{"compound": "HfZrCo4 intermetallic", "space_group": "F-43m, no. 216", "method": "r²SCAN-L", "formation energy [eV/atom]": -0.28}
{"compound": "Mg4GaSn intermetallic", "space_group": "P4/mmm, no. 123", "method": "rMS-RPBEl", "formation energy [eV/atom]": -0.12}
{"compound": "calcium zirconium phosphide (CaZrP)", "space_group": "P4/nmm, no. 129", "method": "hybrid DFT (HSE06)", "remark": "doubtful: it includes the strain energy of another functional's geometry", "formation energy [eV/atom]": -1.02}
{"compound": "RbNaH2Cl4", "space_group": "I422, no. 97", "method": "PBEsol+D3(BJ)", "formation energy [eV/atom]": -1.58}
{"compound": "Lu2S2Te", "space_group": "P-3m1", "method": "optB88-vdW", "formation energy [eV/atom]": -1.96}
{"compound": "LiTiPdTl", "space_group": "F-43m", "method": "DFT-PBEsol", "formation energy [eV/atom]": -0.34}
{"compound": "BaRaCaWO6", "space_group": "F-43m, no. 216", "method": "PBEsol+D3(BJ)", "formation energy [eV/atom]": -2.95}
{"compound": "magnesium indium silicide (Mg5InSi)", "space_group": "P4/mmm, no. 123", "method": "DFT-PBEsol", "formation energy [eV/atom]": -0.05}
{"compound": "HfSeH2", "space_group": "R3m", "method": "DFT (r2SCAN)", "formation energy [eV/atom]": -0.87}
{"compound": "TiClBr3", "space_group": "Cc, no. 9", "method": "DFT-PBEsol", "remark": "doubtful: it includes the strain energy of another functional's geometry", "formation energy [eV/atom]": -1.47}
{"compound": "SrNiAuCd", "space_group": "R3m", "method": "hybrid DFT (HSE06)", "formation energy [eV/atom]": -0.27}
{"compound": "Hg2ZnSeTe2", "space_group": "I-4m2, no. 119", "method": "hybrid DFT (HSE06)", "formation energy [eV/atom]": -0.40}
{"compound": "Sn3S4Se2", "space_group": "C2/m, no. 12", "method": "rVV10", "formation energy [eV/atom]": -0.42}
{"compound": "zirconium titanium vanadium nitride (Zr2TiVN4)", "space_group": "P3m1, no. 156", "method": "hybrid DFT (HSE06)", "formation energy [eV/atom]": -1.47}
{"compound": "La2CuAl3 intermetallic", "space_group": "Cm, no. 8", "method": "MACE-MPA-0 (machine-learned potential)", "formation energy [eV/atom]": -0.41}
{"compound": "Ti3Nb3Au2 intermetallic", "space_group": "R32, no. 155", "method": "r²SCAN+rVV10", "formation energy [eV/atom]": -0.31}